DFT results

Crystal	System	Functional	Remark	Theoretical band gap (counting any defect levels) [eV]
polar orthorhombic (Pca21) HfO2 with Y on 6.25% of the cation sites and Nb on 6.25% of the cation sites	zero pressure, one Hf28Y2Nb2O64 SQS	HSE06	not checked against measurements	4.8